r2SCAN predicts that ordered CdS0.25Se0.75 (No. 6) (+1.6% isotropic strain within the (001) plane) has a calculated minimum direct band gap of 1.060 eV.